indium monophosphide (F-43m), ordered alloy with Si substituting for 1 of 8 P atoms, neutral In8P7Si cell of symmetry F-43m, in shear on (111) along [11-2], other stresses relaxed by DFT (r2SCAN) -> distance between the In-P neighbours that the load stretches most (at 0% shear strain) 2.563 Å, distance between the In-P neighbours that the load stretches most (at 1.4% shear strain) 2.565 Å, distance between the In-P neighbours that the load stretches most (at 3.5% shear strain) 2.568 Å, distance between the In-P neighbours that the load stretches most (at 7% shear strain) 2.574 Å, distance between the In-P neighbours that the load stretches most (at 10.5% shear strain) 2.581 Å, distance between the In-P neighbours that the load stretches most (at 14% shear strain) 2.587 Å